* WPt (Pmma), on the lattice of VPt: WC (remark: doubtful: the average over energy may be far from the value at the Fermi level itself, and can even change the other way) electronic density of states near the Fermi level (within about 0.2 eV) 0.605 states/eV per atom